Computed values

[DFT-PBEsol] La2Hf2O7 (P21) (remark: without LO-TO splitting): highest phonon wavenumber at q = 0 (without LO–TO splitting) = 769 cm⁻¹; vs lab value: La2Hf2O7 (pyrochlore, Fd-3m): highest zone-centre phonon 755 cm⁻¹ (powder, highest Raman-active mode, F2g, Raman spectroscopy)
[DFT-PBEsol] Mn4Fe2GaGe (Pmmm) (remark: without LO-TO splitting): highest phonon wavenumber at q = 0 (without LO–TO splitting) = 317 cm⁻¹
[DFT-HSE06] PdTl6 (P4/mmm) (remark: without LO-TO splitting): highest phonon wavenumber at q = 0 (without LO–TO splitting) = 109 cm⁻¹
[PET-OMAD-S (machine-learned potential)] Hf3Pb3C4Ge2 (Pmm2) (remark: without LO-TO splitting): highest phonon wavenumber at q = 0 (without LO–TO splitting) = 602 cm⁻¹